Computed values

When substitutional Ta on W sites at the (114)[11̄0] symmetric tilt grain boundary of C11b-WSi₂ (area per solute atom of 0.82 nm²) is calculated with GGA-PBEsol (remark: not checked against measurements), the E_seg,min (from a substitutional site in bulk WSi₂, negative if bound) is -0.32 eV.
When Pt migration by the vacancy mechanism in RhSi in Pnma (on Si's site, paired with a vacancy of Si, axes b < a < c) is calculated with r²SCAN, the net atomic charge of Pt from Bader analysis, lowest-energy state is -0.67 e, the local magnetic moment on Pt in the most stable configuration is 0 μB, the relaxation volume in the lowest-energy state is 1.2 Å³, the shortest Pt–Si interatomic distance in the most stable configuration is 2.41 angstrom and the shortest Pt–Rh interatomic distance in the most stable configuration is 2.53 angstrom.
When the 11 O atoms (those within 4 Å of the defect) at interstitial H (charge -1; as H on metal; nearest metals Ga at 1.6 Å, Ga at 2.5 Å, Ga at 2.9 Å, Ga at 3.0 Å and Ga at 3.2 Å) in amorphous Ga-Zn oxide (Ga:Zn = 2:1) is calculated with r²SCAN (remark: not checked against measurements; a learned potential made the glass; usually not the lowest form at this charge; without the cell's charged background, about 0.2 eV higher per unit of positive charge), the mean initial-state ΔEB(O 1s) relative to the same atoms with no defect is -0.24 eV.
When a free-standing (100) film of 6 cation layers cut from β (C2/m) Ga2O3 (indexed on a 12.2 × 3.0 × 5.8 Å cell, 2×1 cell, bare, doped with 1 Mg for Ga and 1 interstitial H per 35 Å² cell, dopants in the outermost cation layer) is calculated with r2SCAN on r2SCAN+rVV10 geometries (remark: not checked against measurements), the solution energy (taking up rock-salt MgO and H2O and giving off β-Ga2O3) is -0.499 eV per Mg and the E_vac offset change vs. undoped film (dopant-side face − far face) is -1.10 eV.
When an In atom (bonded to 5 O; to 6 O without the defect; 2.69 Å from the defect) at an O vacancy (charge +2; the missing O was bonded to 3 In; nearest metals In at 2.3 Å, In at 2.7 Å, In at 2.8 Å, Zn at 2.9 Å and Zn at 3.0 Å) in a-In-Zn-O (cation ratio In:Zn = 2:1) is calculated with HSE06 on r2SCAN geometries (remark: such values missed their lab check, which had only other elements; a learned potential made the glass; includes a lasting rearrangement of the glass), the ¹¹⁵In quadrupolar coupling constant C_Q is 290 MHz.
We ran optB88-vdW on rev-vdW-DF2 geometries on an ordered monolayer of the alkyne C8H6 (R-C≡CH → RCC* + ½ H2, R = phenyl) on clean Ir(111) (5.24 × 10¹⁴ molecules/cm², 2 per cell) (remark: not checked against measurements; noisy by about 0.05 eV) and found that its bare-substrate work function is 5.77 eV.
When vacancy-mediated migration of nickel in molybdenum phosphide in P6̄m2, No. 187 (substitutional on the P site, paired with V_P) is calculated with PBEsol on r2SCAN geometries (remark: the same calculation in r2SCAN missed its lab check; an upper bound), the activation energy of diffusion at a fixed vacancy concentration is 1.85 eV.
When the (Ga(Al)–C(Al)) defect complex in alpha-alumina in R3̄c, No. 167 (charge 0, spin 1/2, about C1 symmetry, nucleus: O with 1 C at 1.39 Å and 3 Al at 1.96 to 2.17 Å, 1.39 Å from the atom with the most spin) is calculated with r2SCAN on HSE06 geometries (remark: this charge is never the stable one), the ¹⁷O NQCC is -9.06 MHz and the net spin within the atom's Voronoi cell is 0.064 electrons.
When I on Se's site in zinc-blende ZnSe in F-43m is calculated with r2SCAN with HSE06 band edges + a hydrogenic model with r2SCAN's band mass (remark: the host's gap may be too narrow; this method missed its lab check), the donor level (0/+) above Ev is 2.40 eV and the donor level (0/+) below Ec is 0.02 eV.
When R3m-phase InGaZnO₄ doped on the O site at S/(S + O) = 2.78 at.% (1.4×10²¹ S atoms/cm³) (Ga and Zn on distinct layers, neutral supercell dopants, site coordinated by 1 Ga + 3 Zn, host r2SCAN lattice constants, m site symmetry, SOC neglected) is calculated with r²SCAN (remark: not checked against measurements; another form is close in energy, and other methods may prefer it), the ⟨E⟩ of the S p level in the valence band w.r.t. the valence band top is -0.31 eV, the bottom of the S p level in the valence band (above the valence band edge) is -0.45 eV, the top of the S p level in the valence band above the valence band edge is -0.12 eV, the electron occupancy of the resonant S p level in the valence band is 100 % and the share on S of the S p level in the valence band is 26 %.
When a self-standing TiO₂(210) film of 4 cationic layers derived from the bulk brookite structure (reference cell for hkl: 9.2 × 5.4 × 5.1 Å, adsorbate loading per face: 7 H₂O per 73 Å²) is calculated with r2SCAN+rVV10 (remark: the same calculation in HSE06 missed its lab check; some molecules are loosely bound and turn easily; sensitive to the arrangement of H; the k-mesh can miss a band edge), the mean bulk-based ionization potential (IP) of the top and bottom surfaces is 6.75 eV.
When Zr(CH3NCH2)(N(CH3)2) adsorbed on Al-terminated D023-ZrAl3(110) is calculated with rev-vdW-DF2, the net charge of the adsorbed species by Bader analysis is -0.95 e, the ΔΦ upon adsorption (1 adsorbate per 1.47 nm²) is -0.89 eV and the maximum harmonic vibrational wavenumber of the adsorbate is 2995 cm⁻¹.
When the point defect Nᵢ in β-gallium oxide (charge-neutral paramagnetic centers with 1 unpaired electron, N_def = 1×10^20 cm^-3) is calculated with PBEsol (partly with r2SCAN force constants) + T-matrix and Boltzmann transport (remark: the same calculation in r2SCAN missed its lab check; leaves out scattering by the defect's spin or reorientation), the mean phonon-defect scattering rate at 1.5 THz (force-constant perturbation only) is 1.5 ns⁻¹, the mean phonon-defect scattering rate at 2 THz (force-constant perturbation only) is 5.7 ns⁻¹, the mean phonon-defect scattering rate at 3 THz (force-constant perturbation only) is 43 ns⁻¹, the mean phonon-defect scattering rate at 4 THz (force-constant perturbation only) is 58 ns⁻¹ and the mean phonon-defect scattering rate at 6 THz (force-constant perturbation only) is 70 ns⁻¹.
When the point defect La(Os) in AlOs in Pm3̄m, No. 221 (element-rich limits at μi = μi(pure element) or where a vacancy formation energy reaches zero, other compounds neglected) is calculated with RPBE on r2SCAN geometries (remark: not checked against measurements), the defect formation energy of dissolved La, Os-rich chemical potentials, bulk La reference is 2.83 eV and the defect formation energy of dissolved La, Al-rich chemical potentials, bulk La reference is 2.10 eV.
We ran r²SCAN on the C-on-Si substitutional center near the interface of SiO₂ with the polar basal planes of 4H-SiC (0.9 Å into the amorphous SiO2 from interface 2, the C face, (000-1), of 4H-SiC against SiO2, at a site bonded to 1 C + 3 O) (remark: one site in one model; the same calculation in HSE06 missed its lab check) and found that its effective correlation energy U_eff at charge state -1 is -1.06 eV.
We ran rev-vdW-DF2 on an ordered monolayer of the amine C10H6F17N (R-NH2 → RNH2*, R = 1H,1H,2H,2H-perfluorodecyl) on clean Pd(111) (3.81 × 10¹⁴ molecules/cm², 1 per cell) (remark: not checked against measurements; r2SCAN+rVV10's magnetism here may be an artefact) and found that its energy of reaction per attached molecule starting from the unfunctionalised substrate and the gas (negative if downhill) is -1.59 eV, its area-normalised energy of reaction between the uncoated substrate and the vapour (negative when exothermic) is -6.1 eV/nm² and its bare-substrate work function is 5.59 eV.
When an O atom (neighbours Zn at 1.92 Å (which has 4 O), Zn at 1.95 Å (4 O), Zn at 1.96 Å (4 O), In at 2.13 Å (5 O)) in amorphous In-Ga-Zn oxide (In:Ga:Zn = 2:1:2) (defect-free, quenched sample 5, 1 eV broadening, energy scale calibrated to ZnO's measured peak) is calculated with r2SCAN with half a core hole (remark: such values missed their lab check; a learned potential made the glass), the leading-edge position of the O K-edge XAS at σ_abs = 0.25 Mb is 532.17 eV, the E_centroid (O K-edge XAS, 528–548 eV) is 539.32 eV, the energy position of peak 1 of 4 in the O K-edge X-ray absorption near-edge structure is 534.2 eV, the O K-edge photoabsorption peak location (no. 2 of 4) is 539.1 eV, the energy position of peak 3 of 4 in the O K-edge absorption spectrum is 540.9 eV and the photon energy of the 4th of 4 absorption maxima at the oxygen K edge is 543.9 eV.
When Rh thermal ALD on Rh(100) (precursor: RhCp(1,3-butadiene), reactant: H₂O) (doses: 10 Pa for 2 s then 100 Pa for 10 s, with 5 s purges) is calculated with a mean-field microkinetic model on optB88-vdW//rev-vdW-DF2 (worse than guessing on published processes) (remark: this model missed its lab check; the precursor already loosens a ligand as it lands; the model has no sink for the precursor's carbon, so any that stays limits growth; saturation is unsure, as dense layers rebuild the surface; no growth of Rh, with solid C favoured; that may be false, as this functional puts deposition too far uphill), the net Rh growth per cycle at 100 °C is 0.00 atoms/nm².
When the reaction Ru(acac)2(CO)₂* → Ru(acac)(CO)₂* + acac* on Ru(101̄5) precovered with 5.9 Al per nm² (1.69 nm² cell, acac: acetylacetonate) is calculated with optB88-vdW//rev-vdW-DF2 (remark: the same calculation in rev-vdW-DF2 missed its lab check on clean surfaces' barriers; the barrier may be too high, as the path starts above the reactants' lowest state; the clean surface was searched harder than the layer; an earlier saddle may be higher; the clean surface's value is doubtful; it binds differently on the clean surface), the ΔETS relative to the clean surface (gas-phase reference for both) is -0.74 eV.
We ran r²SCAN on an O atom (bonded to 3 In and 1 Zn; 2.67 Å from the defect) at an O vacancy (charge 0; the missing O was bonded to 3 In and 1 Zn; nearest metals In at 1.8 Å, In at 2.1 Å, Zn at 2.4 Å, In at 2.4 Å and Ga at 2.9 Å) in amorphous In-Ga-Zn-O (In:Ga:Zn = 3:1:1) (remark: such values missed their lab check; a learned potential made the glass) and found that its ¹⁷O quadrupolar coupling constant C_Q is 1.68 MHz and its electric field gradient asymmetry parameter is 0.32.
We ran RPBE ΔSCF on r2SCAN+rVV10 geometries on a C atom (bonded to 2 H, N and C; one of 2 alike) of intact adsorbed trimethyl(pyrrolidino)silane on clean Cu(111) (0.67 nm⁻² coverage) (remark: not checked against measurements) and found that its core-level C 1s binding-energy shift (relative to C bonded to 2 H, N and C in gaseous SiMe3(NC4H8), after adding the adsorbate-free surface's work function) is -0.92 eV.
When the reaction Ni(CH2CHCH)* → Ni* + CH2CHCH* on Al/Ni-terminated NiAl(110) precovered with 6.4 Al(CH3) per nm² (0.94 nm² cell) is calculated with r2SCAN+rVV10//rev-vdW-DF2 (remark: the same calculation in rev-vdW-DF2 missed its lab check on clean surfaces' barriers; the layer rearranges into a higher form than its reference, and a lower one may exist; it binds differently on the clean surface), the ΔETS relative to the clean surface (gas-phase reference for both) is -0.15 eV.
We ran ωB97M-V//r2SCAN+rVV10 on ZnEt2 adsorbed on GaAs(110), with one OH on each top Ga and one H on each top As (coverage 0.74 per nm², intact) (remark: not checked against measurements; the surface is metastable, as it has a lower form) and found that its electronic adsorption energy ΔE_ads, exothermic negative is -0.88 eV.
We ran HISS on the (Cuᵢ–Sc(Hf)) defect complex in m-hafnium oxide (spin state with total moment 1 μB for defect charge +1 and 0 μB for defect charge 0) (remark: such values missed their lab check) and found that its photon energy of vertical emission on electron capture at charge +1, if radiative is 1.67 eV and its vertical photoionization energy for electron emission from charge state 0 is 4.99 eV.
When an added O atom (bonded to 1 Ti at 1.75 Å and 2 Zr at 2.30 to 2.38 Å; 2.5 Å into the monoclinic ZrO2(010) from the electrode's outer plane) at interstitial O (2.5 Å into the monoclinic ZrO2(010) from the electrode's outer plane) in a stack of stack of ZrO₂ (monoclinic, (010) orientation) between TiN(001) electrodes with its oxygen content raised by 5.5 atoms/nm² is calculated with r²SCAN (remark: one small model of the interface; includes a wider rearrangement of the stack; atoms move off their sites), the q_Bader(O) in the ground state is -1.12 e and the core-hole-induced increase in on-site electron occupation for bands within about 1 eV of EF is 0.00.
We ran r²SCAN on Ge on C's site in MoC in P-6m2 (remark: not checked against measurements) and found that its solution energy of Ge relative to bulk Ge and diamond is 3.94 eV.
When the point defect K(Pb) in tetragonal lead titanate is calculated with HSE, the d_min(K–O), q = -1 is 2.75 angstrom and the distance of the K atom from the lattice site, charge -1 is 0.29 angstrom.
When the reaction step from WF₆* and SiH₃* to WF₅* and SiH₃F* on the W(110) facet is calculated with harmonic transition-state theory on r2SCAN+rVV10//rev-vdW-DF2 (remark: the same calculation in rev-vdW-DF2 missed its lab check on barriers; an adsorbed state has a lower form, perhaps behind a barrier; DFT didn't follow the whole path), the log10 of the forward rate constant in s⁻¹ at 200 °C, per site at unit coverages is 13.0, the log10 of the forward rate constant in s⁻¹ at 300 °C, per site at unit coverages is 12.9 and the log10 of the forward rate constant in s⁻¹ at 400 °C, per site at unit coverages is 12.9.
We ran r2SCAN ΔSCF on r2SCAN+rVV10 geometries on an F atom (in F2S, which has no bond to the surface; bonded to S; one of 2 alike) of reacted SF4 (split into F2S (with no bond to the surface) and 2 × F (on Si)) on Si(100)-(2×1), with one OH and one H on each dimer, and every OH on the same side of the row (coverage 0.85 per nm²) (remark: its lab check passed, but had no case like this; the surface is metastable, as it has a lower form; other products may be lower; less sure, as electrons probably drifted into a level that the hole pulls down; a charge-transfer final state, so the main line may lie higher) and found that its F 1s core-level binding energy (CLBE, from the surface's pre-adsorption vacuum level, aligned to one measured peak) is 691.47 eV.
We ran r2SCAN on HSE06 geometries on the (Ga(Si)–Cl(C)) defect complex in 4H-silicon carbide (4H polytype, charge -1, spin 1/2, on the hexagonal site of C and the hexagonal site of Si, about C1 symmetry, nucleus: C with 4 Si at 1.87 to 1.90 Å, 4.38 Å from the atom with the most spin) (remark: in a test radical the isotropic part was over 25% off the all-electron value) and found that its isotropic HFCC for ¹³C is 23.8 MHz and its dipolar part of the ¹³C hyperfine interaction, (A∥ − A_iso)/2 is 1.36 MHz.
When an ordered monolayer of the phosphonic acid C6H7O3P (R-PO(OH)2 → RPO3H* + ½ H2, R = phenyl) on clean Ni(111) (4.81 × 10¹⁴ molecules/cm², 2 per cell) is calculated with BEEF-vdW on rev-vdW-DF2 geometries (remark: not checked against measurements), the energy of reaction per attached molecule starting from the unfunctionalised substrate and the gas (negative if downhill) is -0.97 eV and the bare-substrate work function is 5.27 eV.
When a Zn atom (bonded to 4 O at 1.89 to 2.21 Å) in amorphous In-Ga-Zn-O (In:Ga:Zn = 3:2:1) (melt-quench model no. 3, without defects) is calculated with HSE06 on r2SCAN geometries (remark: such values missed their lab check; a learned potential made the glass), the nuclear quadrupole coupling constant C_Q of ⁶⁷Zn is 44.6 MHz.